Relaxed structures from a DFT study of W on Ga's site in GaAs (F-43m)

They can include metastable forms and reference structures, such as a clean host or a free molecule. Learned potentials proposed many of the starting structures, and made any amorphous part.

A periodic cell (As128Ga127W, net moment 1 μB), relaxed in DD-r2SCAN (8.6% exact exchange):
256
Lattice="-11.3151 11.3151 11.3151 11.3151 -11.3151 11.3151 11.3151 11.3151 -11.3151" pbc="T T T"
Ga 11.315 8.478 -8.472
Ga 8.477 11.316 -8.472
As 7.071 7.072 -7.071
As 12.73 7.067 -7.059
As 9.898 9.899 -7.064
As 7.065 12.731 -7.059
Ga 5.656 5.657 -5.657
Ga 11.312 5.653 -5.65
Ga 8.484 8.485 -5.654
Ga 5.652 11.313 -5.65
As 7.07 4.243 -4.242
As 12.728 4.241 -4.239
As 4.241 7.071 -4.242
As 9.898 7.07 -4.239
As 7.069 9.899 -4.239
As 4.239 12.73 -4.239
Ga 11.314 2.827 -2.826
Ga 16.97 2.829 -2.83
Ga 8.484 5.656 -2.827
Ga 14.142 5.657 -2.826
Ga 5.654 8.485 -2.827
Ga 11.313 8.486 -2.827
Ga 2.825 11.315 -2.826
Ga 8.484 11.315 -2.827
Ga 5.656 14.144 -2.826
As 1.412 1.413 -1.407
As 7.07 1.413 -1.415
As 12.729 1.413 -1.413
As 4.241 4.242 -1.416
As 9.899 4.242 -1.413
As 15.557 4.242 -1.414
As 7.069 7.07 -1.413
As 12.728 7.071 -1.413
As 4.24 9.9 -1.413
As 9.899 9.9 -1.413
As 1.412 12.73 -1.413
As 7.07 12.729 -1.413
As 4.241 15.558 -1.414
W -0.001 0 0
Ga 5.656 0 0
Ga 11.314 0 0
Ga 16.972 0 0.001
Ga 2.838 2.839 0.018
Ga 8.484 2.828 0
Ga 14.144 2.828 0.001
Ga -0.001 5.657 0.001
Ga 5.655 5.657 0.002
Ga 11.314 5.656 0
Ga 2.826 8.485 0
Ga 8.484 8.486 0.001
Ga -0.001 11.315 0
Ga 5.655 11.315 0
Ga 2.826 14.145 0.001
Ga -0.001 16.973 0
As 7.07 -1.413 1.416
As 12.729 -1.413 1.414
As 18.382 -1.412 1.42
As 4.245 1.412 1.42
As 9.899 1.413 1.414
As 15.558 1.413 1.416
As 1.411 4.247 1.42
As 7.071 4.242 1.414
As 12.729 4.242 1.414
As -1.414 7.071 1.416
As 4.241 7.072 1.415
As 9.9 7.071 1.414
As 1.412 9.9 1.414
As 7.07 9.901 1.414
As -1.415 12.73 1.414
As 4.24 12.73 1.414
As 1.412 15.559 1.416
As -1.413 18.383 1.42
Ga 5.656 -2.826 2.831
Ga 11.314 -2.827 2.827
Ga 16.97 -2.829 2.831
Ga 2.836 -0.001 2.843
Ga 8.485 0 2.83
Ga 14.143 -0.001 2.83
Ga -0.002 2.837 2.843
Ga 5.658 2.829 2.831
Ga 11.314 2.827 2.827
Ga 16.972 2.826 2.831
Ga -2.827 5.657 2.832
Ga 2.828 5.659 2.831
Ga 8.485 5.657 2.827
Ga 14.144 5.656 2.827
Ga -0.001 8.486 2.83
Ga 5.656 8.486 2.827
Ga 11.314 8.485 2.828
Ga -2.828 11.315 2.827
Ga 2.825 11.315 2.827
Ga 8.484 11.316 2.828
Ga -0.002 14.144 2.83
Ga 5.654 14.145 2.828
Ga -2.83 16.971 2.831
Ga 2.824 16.973 2.831
As 7.07 -4.243 4.243
As 12.728 -4.24 4.24
As 9.9 -1.414 4.243
As 15.556 -1.415 4.246
As 7.072 1.415 4.246
As 12.728 1.414 4.243
As 4.242 4.243 4.244
As 9.899 4.24 4.24
As 15.558 4.243 4.243
As -4.244 7.071 4.243
As 1.414 7.073 4.246
As 7.069 7.07 4.24
As 12.73 7.07 4.24
As -1.415 9.901 4.243
As 4.239 9.9 4.24
As 9.9 9.901 4.24
As -4.242 12.73 4.24
As 1.413 12.729 4.243
As 7.069 12.731 4.24
As -1.416 15.557 4.246
As 4.241 15.559 4.243
As 4.247 -1.416 4.256
As 1.415 1.416 4.251
As -1.417 4.249 4.256
Ga 5.656 -5.657 5.658
Ga 2.829 -2.83 5.666
Ga 8.485 -2.828 5.657
Ga 14.142 -2.829 5.659
Ga -0.001 0 5.66
Ga 5.661 0.002 5.665
Ga 11.314 0 5.658
Ga -2.831 2.83 5.666
Ga 2.829 2.83 5.661
Ga 8.486 2.829 5.659
Ga 14.143 2.828 5.657
Ga -5.659 5.657 5.658
Ga 0.001 5.662 5.665
Ga 5.656 5.658 5.658
Ga 11.316 5.653 5.651
Ga -2.829 8.486 5.657
Ga 2.828 8.487 5.659
Ga 8.484 8.485 5.65
Ga -0.001 11.315 5.658
Ga 5.652 11.317 5.651
Ga -2.83 14.143 5.659
Ga 2.827 14.144 5.657
As 7.071 -7.072 7.072
As 4.244 -4.245 7.076
As 9.899 -4.242 7.07
As 1.413 -1.414 7.076
As 7.073 -1.415 7.076
As 12.728 -1.414 7.073
As -1.415 1.414 7.076
As 4.243 1.416 7.076
As 9.9 1.414 7.073
As -4.246 4.245 7.076
As 1.415 4.245 7.076
As 7.071 4.244 7.073
As 12.729 4.242 7.07
As -7.073 7.072 7.072
As -1.416 7.075 7.076
As 4.243 7.072 7.073
As 9.898 7.066 7.06
As -4.243 9.9 7.07
As 1.413 9.901 7.073
As 7.065 9.899 7.06
As -1.416 12.729 7.073
As 4.241 12.73 7.07
Ga 8.485 -5.656 8.485
Ga 14.139 -5.658 8.485
Ga 5.657 -2.829 8.489
Ga 11.313 -2.829 8.486
Ga 2.828 0 8.488
Ga 8.487 0 8.489
Ga -0.001 2.829 8.488
Ga 5.658 2.83 8.489
Ga 11.314 2.829 8.486
Ga -2.83 5.658 8.489
Ga 2.829 5.659 8.489
Ga 8.488 5.658 8.484
Ga 14.143 5.656 8.485
Ga -5.657 8.486 8.485
Ga -0.001 8.488 8.489
Ga 5.657 8.489 8.485
Ga 11.312 8.478 8.473
Ga -2.83 11.315 8.486
Ga 2.828 11.316 8.486
Ga 8.477 11.314 8.473
Ga -5.659 14.141 8.485
As 9.902 -7.068 9.896
As 7.072 -4.243 9.901
As 12.727 -4.244 9.9
As 4.243 -1.414 9.902
As 9.901 -1.415 9.902
As 1.414 1.415 9.902
As 7.072 1.415 9.902
As -1.415 4.244 9.902
As 4.243 4.245 9.902
As 9.901 4.244 9.9
As -4.244 7.073 9.901
As 1.414 7.073 9.902
As 7.071 7.073 9.899
As 12.726 7.068 9.896
As -7.07 9.903 9.896
As -1.416 9.902 9.902
As 4.243 9.902 9.9
As 9.9 9.902 9.908
As 7.067 12.727 9.896
Ga 8.475 -8.476 11.298
Ga 5.657 -5.658 11.314
Ga 2.828 -2.83 11.315
Ga 8.486 -2.83 11.316
Ga -0.001 0 11.316
Ga 5.658 0 11.316
Ga -2.831 2.829 11.315
Ga 2.828 2.829 11.316
Ga 8.486 2.83 11.315
Ga -5.66 5.658 11.314
Ga -0.001 5.659 11.316
Ga 5.657 5.658 11.317
Ga -8.477 8.476 11.298
Ga -2.831 8.487 11.316
Ga 2.829 8.487 11.315
Ga 8.475 8.476 11.333
As 9.9 -9.902 12.723
As 7.072 -7.073 12.733
As 4.243 -4.245 12.729
As 1.414 -1.415 12.729
As 7.072 -1.415 12.729
As -1.416 1.415 12.729
As 4.243 1.414 12.729
As -4.246 4.245 12.729
As 1.413 4.244 12.729
As 7.072 4.243 12.73
As -7.074 7.073 12.732
As -1.416 7.073 12.729
As 4.242 7.073 12.73
As -9.903 9.902 12.723
Ga 5.658 -2.83 14.143
Ga 2.828 -0.001 14.143
Ga -0.002 2.829 14.143
Ga 5.657 2.828 14.142
Ga -2.831 5.659 14.143
Ga 2.827 5.658 14.142
As 4.243 -1.416 15.555
As 1.413 1.414 15.555
As -1.417 4.245 15.555
As 4.244 4.245 15.555
Ga 2.829 -2.83 16.97
Ga -0.001 0 16.971
Ga 5.661 -0.002 16.966
Ga -2.832 2.83 16.97
Ga 2.828 2.83 16.965
Ga -0.003 5.662 16.966
As 1.415 -1.416 18.38
As -1.418 1.416 18.38
As 4.247 1.416 18.375
As 1.415 4.249 18.375
Ga 2.836 0.001 19.788
Ga 0 2.837 19.788

A periodic cell (As128Ga127W, charge -1), relaxed in DD-r2SCAN (8.6% exact exchange):
256
Lattice="-11.3151 11.3151 11.3151 11.3151 -11.3151 11.3151 11.3151 11.3151 -11.3151" pbc="T T T"
Ga 11.329 8.486 -8.485
Ga 8.485 11.329 -8.485
As 7.073 7.074 -7.074
As 12.73 7.063 -7.063
As 9.899 9.899 -7.073
As 7.063 12.73 -7.063
Ga 5.66 5.661 -5.66
Ga 11.317 5.653 -5.653
Ga 8.491 8.491 -5.662
Ga 5.653 11.317 -5.653
As 7.073 4.245 -4.244
As 12.729 4.239 -4.239
As 4.244 7.074 -4.244
As 9.9 7.072 -4.243
As 7.071 9.901 -4.243
As 4.238 12.73 -4.239
Ga 5.657 2.831 -2.831
Ga 11.315 2.826 -2.826
Ga 16.977 2.824 -2.823
Ga 2.831 5.657 -2.831
Ga 8.487 5.659 -2.83
Ga 14.144 5.656 -2.827
Ga 5.658 8.488 -2.83
Ga 11.316 8.487 -2.832
Ga 2.825 11.316 -2.825
Ga 8.486 11.316 -2.832
Ga 5.656 14.145 -2.826
Ga 2.823 16.978 -2.823
As 1.399 1.4 -1.399
As 7.068 1.414 -1.414
As 12.731 1.413 -1.412
As 18.388 1.416 -1.415
As 9.9 4.242 -1.413
As 15.558 4.243 -1.414
As 4.251 4.252 -1.415
As 1.413 7.069 -1.414
As 7.075 7.076 -1.414
As 12.728 7.073 -1.414
As 4.242 9.9 -1.413
As 9.902 9.902 -1.416
As 1.412 12.731 -1.412
As 7.072 12.729 -1.414
As 4.243 15.559 -1.414
As 1.415 18.389 -1.415
W -0.001 0 0
Ga 5.647 0 0
Ga 11.314 0 0
Ga 16.982 0 0
Ga 2.829 2.829 -0.014
Ga 8.482 2.828 -0.001
Ga 14.147 2.828 0.002
Ga -0.001 5.647 0
Ga 5.661 5.662 -0.002
Ga 11.314 5.658 0
Ga 2.827 8.483 -0.001
Ga 8.488 8.489 0
Ga -0.001 11.315 0
Ga 5.657 11.315 0
Ga 2.828 14.147 0.002
Ga -0.001 16.983 0
As 1.399 -1.4 1.4
As 7.068 -1.414 1.414
As 12.731 -1.413 1.413
As 18.388 -1.416 1.416
As -1.4 1.4 1.4
As 4.241 1.416 1.416
As 9.898 1.413 1.413
As 15.561 1.414 1.414
As 1.415 4.241 1.416
As 7.071 4.243 1.415
As 12.729 4.242 1.414
As -1.415 7.069 1.414
As 4.243 7.071 1.415
As 9.901 7.073 1.415
As 1.412 9.899 1.413
As 7.072 9.901 1.415
As -1.413 12.731 1.413
As 4.242 12.73 1.414
As 1.413 15.561 1.414
As -1.416 18.389 1.416
Ga 5.657 -2.831 2.832
Ga 11.315 -2.826 2.826
Ga 16.977 -2.824 2.824
Ga 2.829 -0.014 2.83
Ga 8.482 -0.001 2.829
Ga 14.147 0.001 2.829
Ga -0.015 2.83 2.83
Ga 5.652 2.824 2.824
Ga 11.314 2.826 2.826
Ga 16.972 2.831 2.832
Ga -2.832 5.657 2.832
Ga 2.823 5.652 2.824
Ga 8.484 5.656 2.827
Ga 14.141 5.659 2.83
Ga -0.002 8.483 2.829
Ga 5.656 8.485 2.827
Ga 11.313 8.487 2.833
Ga -2.827 11.316 2.826
Ga 2.825 11.314 2.826
Ga 8.486 11.314 2.833
Ga 0.001 14.147 2.829
Ga 5.658 14.142 2.83
Ga -2.824 16.978 2.824
Ga 2.831 16.973 2.832
As 7.073 -4.245 4.245
As 12.729 -4.239 4.239
As 9.9 -1.414 4.243
As 15.558 -1.414 4.244
As 1.415 1.416 4.242
As 7.071 1.414 4.244
As 12.729 1.414 4.243
As 4.24 4.241 4.241
As 9.9 4.239 4.239
As 15.556 4.245 4.245
As -4.246 7.074 4.245
As 1.414 7.071 4.244
As 7.07 7.07 4.242
As 12.729 7.072 4.244
As -1.414 9.9 4.243
As 4.238 9.9 4.239
As 9.9 9.901 4.247
As -4.24 12.73 4.239
As 1.413 12.73 4.243
As 7.071 12.73 4.244
As -1.415 15.559 4.244
As 4.244 15.556 4.245
As 4.251 -1.415 4.252
As -1.416 4.252 4.252
Ga -0.001 0 5.648
Ga 5.66 -5.661 5.661
Ga 11.317 -5.653 5.654
Ga 2.831 -2.831 5.658
Ga 8.488 -2.83 5.659
Ga 14.144 -2.827 5.657
Ga 5.661 -0.002 5.662
Ga 11.314 0 5.658
Ga -2.832 2.831 5.658
Ga 2.823 2.824 5.653
Ga 8.484 2.827 5.657
Ga 14.141 2.83 5.659
Ga -5.662 5.661 5.661
Ga -0.003 5.662 5.662
Ga 5.654 5.654 5.655
Ga 11.312 5.653 5.654
Ga -2.831 8.488 5.659
Ga 2.826 8.485 5.657
Ga 8.483 8.484 5.658
Ga -5.654 11.318 5.654
Ga -0.001 11.315 5.658
Ga 5.653 11.313 5.654
Ga -2.827 14.145 5.657
Ga 2.829 14.142 5.659
As 7.073 -7.074 7.074
As 12.73 -7.063 7.064
As 4.244 -4.245 7.074
As 9.9 -4.244 7.072
As 1.413 -1.414 7.069
As 7.075 -1.415 7.076
As 12.728 -1.415 7.073
As -1.415 1.414 7.069
As 4.243 1.415 7.072
As 9.901 1.415 7.073
As -4.246 4.245 7.074
As 1.414 4.243 7.072
As 7.07 4.241 7.071
As 12.729 4.244 7.072
As -7.075 7.074 7.074
As -1.415 7.076 7.076
As 4.241 7.07 7.071
As 9.899 7.063 7.064
As -4.244 9.901 7.072
As 1.414 9.901 7.073
As 7.063 9.9 7.064
As -7.064 12.73 7.064
As -1.415 12.729 7.073
As 4.243 12.73 7.072
Ga 11.329 -8.486 8.486
Ga 8.491 -5.663 8.492
Ga 5.658 -2.83 8.489
Ga 11.316 -2.832 8.487
Ga 2.828 -0.001 8.483
Ga 8.489 -0.001 8.49
Ga -0.002 2.828 8.483
Ga 5.656 2.827 8.485
Ga 11.313 2.832 8.487
Ga -2.831 5.659 8.489
Ga 2.826 5.656 8.485
Ga 8.483 5.658 8.484
Ga -5.663 8.491 8.492
Ga -0.001 8.489 8.49
Ga 5.657 8.484 8.484
Ga 11.3 8.486 8.486
Ga -8.486 11.329 8.486
Ga -2.833 11.316 8.487
Ga 2.832 11.314 8.487
Ga 8.485 11.301 8.486
As 9.899 -7.074 9.9
As 7.071 -4.244 9.901
As 4.242 -1.414 9.901
As 9.902 -1.416 9.903
As 1.412 1.413 9.899
As 7.072 1.415 9.902
As -1.414 4.242 9.901
As 4.238 4.239 9.901
As 9.9 4.246 9.901
As -4.244 7.072 9.901
As 1.414 7.073 9.902
As 7.063 7.063 9.9
As -7.074 9.899 9.9
As -1.417 9.902 9.903
As 4.246 9.901 9.901
As 9.915 9.915 9.916
Ga 8.485 -8.485 11.33
Ga 5.653 -5.653 11.318
Ga 2.825 -2.826 11.316
Ga 8.486 -2.832 11.317
Ga -0.001 0 11.315
Ga 5.657 0 11.315
Ga -2.826 2.826 11.316
Ga 2.825 2.826 11.315
Ga 8.486 2.832 11.314
Ga -5.654 5.653 11.318
Ga -0.001 5.658 11.315
Ga 5.653 5.653 11.313
Ga -8.486 8.486 11.33
Ga -2.833 8.487 11.317
Ga 2.832 8.487 11.314
Ga 8.485 8.486 11.301
As 7.063 -7.063 12.731
As 4.238 -4.239 12.73
As 1.412 -1.413 12.732
As 7.072 -1.415 12.729
As -1.413 1.413 12.732
As 4.242 1.414 12.73
As -4.24 4.239 12.73
As 1.413 4.242 12.73
As 7.071 4.244 12.73
As -7.064 7.063 12.731
As -1.415 7.073 12.729
As 4.243 7.072 12.73
Ga 5.656 -2.827 14.145
Ga 2.828 0.001 14.148
Ga 0.001 2.828 14.148
Ga 5.658 2.83 14.142
Ga -2.827 5.656 14.145
Ga 2.829 5.659 14.142
As 4.243 -1.414 15.559
As 1.413 1.414 15.562
As -1.415 4.243 15.559
As 4.244 4.245 15.557
Ga 2.823 -2.824 16.978
Ga -0.001 0 16.983
Ga -2.824 2.824 16.978
Ga 2.831 2.831 16.973
As 1.415 -1.416 18.389
As -1.416 1.416 18.389

A periodic cell (As128Ga127W, charge +1, net moment 2 μB), relaxed in r2SCAN:
256
Lattice="-11.3357 11.3357 11.3357 11.3357 -11.3357 11.3357 11.3357 11.3357 -11.3357" pbc="T T T"
Ga 11.309 8.48 -8.479
Ga 8.479 11.31 -8.479
As 7.081 7.082 -7.082
As 12.755 7.082 -7.082
As 9.916 9.916 -7.071
As 7.081 12.756 -7.082
Ga 5.664 5.664 -5.664
Ga 11.328 5.665 -5.665
Ga 8.493 8.494 -5.657
Ga 5.664 11.329 -5.665
As 12.751 4.252 -4.252
As 4.251 12.752 -4.252
As 7.083 4.25 -4.25
As 4.249 7.084 -4.25
As 9.917 7.083 -4.247
As 7.082 9.918 -4.247
Ga 5.672 2.831 -2.831
Ga 11.334 2.834 -2.834
Ga 16.993 2.842 -2.842
Ga 2.831 5.673 -2.831
Ga 8.5 5.665 -2.83
Ga 14.166 5.671 -2.835
Ga 5.664 8.5 -2.83
Ga 11.333 8.501 -2.83
Ga 2.834 11.334 -2.834
Ga 8.5 11.334 -2.83
Ga 5.67 14.166 -2.835
Ga 2.841 16.993 -2.842
As 1.418 1.419 -1.419
As 7.089 1.417 -1.417
As 12.751 1.418 -1.417
As 18.406 1.419 -1.419
As 4.253 4.254 -1.42
As 9.919 4.251 -1.416
As 15.582 4.253 -1.418
As 1.416 7.09 -1.417
As 7.083 7.084 -1.416
As 12.751 7.085 -1.416
As 4.25 9.92 -1.416
As 9.917 9.918 -1.415
As 1.417 12.751 -1.417
As 7.084 12.752 -1.416
As 4.252 15.583 -1.418
As 1.419 18.407 -1.419
W -0.001 0 0
Ga 5.679 0 0
Ga 11.335 0 0
Ga 16.991 0 0
Ga 8.505 2.835 0.002
Ga 14.166 2.835 -0.001
Ga 2.856 2.856 0.026
Ga -0.001 5.68 0
Ga 5.67 5.671 0.007
Ga 11.335 5.668 0
Ga 2.834 8.505 0.002
Ga 8.501 8.501 0.002
Ga -0.001 11.336 0
Ga 5.667 11.336 0
Ga 2.834 14.166 -0.001
Ga -0.001 16.992 0
As 1.418 -1.419 1.419
As 7.089 -1.417 1.417
As 12.751 -1.418 1.418
As 18.406 -1.419 1.419
As -1.419 1.419 1.419
As 4.264 1.419 1.419
As 9.919 1.418 1.418
As 15.581 1.417 1.417
As 1.419 4.264 1.419
As 7.088 4.253 1.418
As 12.751 4.251 1.417
As -1.418 7.09 1.417
As 4.252 7.089 1.418
As 9.919 7.085 1.416
As 1.417 9.92 1.418
As 7.084 9.919 1.416
As -1.418 12.751 1.418
As 4.25 12.752 1.417
As 1.416 15.582 1.417
As -1.42 18.407 1.419
Ga 5.672 -2.831 2.832
Ga 11.334 -2.834 2.835
Ga 16.993 -2.842 2.842
Ga 8.505 0.002 2.835
Ga 14.166 -0.002 2.835
Ga 5.677 2.842 2.842
Ga 11.336 2.834 2.835
Ga 16.998 2.831 2.832
Ga -2.832 5.673 2.832
Ga 2.841 5.678 2.842
Ga 8.505 5.671 2.836
Ga 14.171 5.665 2.831
Ga 0.001 8.505 2.835
Ga 5.67 8.505 2.836
Ga 11.337 8.501 2.831
Ga -2.835 11.334 2.835
Ga 2.834 11.337 2.835
Ga 8.5 11.337 2.831
Ga -0.002 14.166 2.835
Ga 5.664 14.171 2.831
Ga -2.842 16.993 2.842
Ga 2.831 16.999 2.832
Ga 2.856 0.026 2.856
Ga 0.025 2.856 2.856
As 7.083 -4.25 4.25
As 15.587 4.25 4.25
As -4.25 7.084 4.25
As 12.753 7.083 4.247
As 9.918 9.919 4.246
As 7.082 12.754 4.247
As 4.249 15.587 4.25
As 12.751 -4.252 4.252
As 4.253 -1.42 4.254
As 9.919 -1.416 4.251
As 15.582 -1.418 4.253
As 1.419 1.419 4.265
As 7.088 1.418 4.253
As 12.751 1.416 4.251
As -1.421 4.254 4.254
As 4.253 4.254 4.254
As 9.919 4.252 4.252
As 1.417 7.089 4.253
As 7.085 7.086 4.252
As -1.417 9.92 4.251
As 4.251 9.919 4.252
As -4.252 12.752 4.252
As 1.416 12.752 4.251
As -1.419 15.583 4.253
Ga 5.664 -5.664 5.665
Ga 11.328 -5.665 5.665
Ga 2.831 -2.831 5.673
Ga 8.5 -2.83 5.665
Ga 14.166 -2.836 5.671
Ga -0.001 0 5.68
Ga 5.67 0.007 5.671
Ga 11.335 0 5.668
Ga -2.832 2.831 5.673
Ga 2.841 2.842 5.678
Ga 8.505 2.836 5.671
Ga 14.171 2.83 5.665
Ga -5.665 5.664 5.665
Ga 0.006 5.671 5.671
Ga 5.671 5.671 5.671
Ga 11.342 5.665 5.665
Ga -2.831 8.5 5.665
Ga 2.835 8.505 5.671
Ga 8.504 8.504 5.663
Ga -5.666 11.329 5.665
Ga -0.001 11.336 5.668
Ga 5.664 11.342 5.665
Ga -2.836 14.166 5.671
Ga 2.83 14.171 5.665
As 7.081 -7.082 7.082
As 12.755 -7.082 7.082
As 4.249 -4.25 7.084
As 9.917 -4.247 7.083
As 1.416 -1.417 7.09
As 7.083 -1.416 7.084
As 12.751 -1.416 7.085
As -1.418 1.417 7.09
As 4.252 1.418 7.089
As 9.919 1.416 7.085
As -4.25 4.25 7.084
As 12.753 4.247 7.083
As 1.417 4.253 7.089
As 7.085 4.252 7.086
As -7.082 7.082 7.082
As -1.417 7.084 7.084
As 4.251 7.086 7.086
As 9.915 7.082 7.082
As -4.247 9.918 7.083
As 1.416 9.919 7.085
As 7.081 9.915 7.082
As -7.082 12.756 7.082
As -1.417 12.752 7.085
As 4.246 12.754 7.083
Ga 11.309 -8.48 8.48
Ga 8.493 -5.658 8.494
Ga 5.664 -2.83 8.5
Ga 11.333 -2.83 8.501
Ga 2.834 0.002 8.505
Ga 8.501 0.001 8.501
Ga 0.001 2.835 8.505
Ga 5.67 2.836 8.505
Ga 11.337 2.83 8.501
Ga -2.831 5.665 8.5
Ga 2.835 5.671 8.505
Ga 8.504 5.663 8.504
Ga -5.658 8.494 8.494
Ga 0.001 8.501 8.501
Ga 5.663 8.504 8.504
Ga 11.361 8.48 8.48
Ga -8.48 11.31 8.48
Ga -2.831 11.334 8.501
Ga 2.83 11.337 8.501
Ga 8.479 11.362 8.48
As 9.916 -7.071 9.917
As 7.082 -4.247 9.918
As 4.25 -1.416 9.92
As 9.917 -1.416 9.918
As 1.417 1.418 9.92
As 7.084 1.416 9.919
As 9.918 4.246 9.919
As -1.417 4.251 9.92
As 4.251 4.252 9.919
As -4.247 7.083 9.918
As 1.416 7.085 9.92
As 7.081 7.082 9.916
As -7.072 9.916 9.917
As -1.416 9.918 9.918
As 4.246 9.919 9.919
As 9.916 9.917 9.917
Ga 8.479 -8.48 11.31
Ga 5.664 -5.665 11.329
Ga 2.834 -2.834 11.334
Ga 8.5 -2.83 11.334
Ga -0.001 0 11.336
Ga 5.667 0 11.336
Ga -2.835 2.834 11.334
Ga 2.834 2.834 11.337
Ga 8.5 2.831 11.337
Ga -5.666 5.665 11.329
Ga -0.001 5.668 11.336
Ga 5.664 5.665 11.342
Ga -8.48 8.48 11.31
Ga -2.831 8.501 11.334
Ga 2.83 8.501 11.337
Ga 8.479 8.48 11.362
As 7.081 -7.082 12.756
As 4.251 -4.252 12.752
As 1.417 -1.418 12.751
As 7.084 -1.416 12.752
As -1.418 1.418 12.751
As 4.25 1.416 12.752
As 7.082 4.247 12.754
As -4.252 4.252 12.752
As 1.416 4.251 12.752
As -7.082 7.082 12.756
As -1.417 7.085 12.752
As 4.246 7.083 12.754
Ga 5.67 -2.835 14.166
Ga 2.834 -0.002 14.166
Ga -0.002 2.835 14.166
Ga 5.664 2.83 14.171
Ga -2.836 5.671 14.166
Ga 2.83 5.665 14.171
As 4.252 -1.418 15.583
As 1.416 1.417 15.582
As 4.249 4.25 15.588
As -1.419 4.253 15.583
Ga 2.841 -2.842 16.993
Ga -0.001 0 16.992
Ga -2.842 2.842 16.993
Ga 2.831 2.831 16.999
As 1.419 -1.419 18.407
As -1.42 1.419 18.407
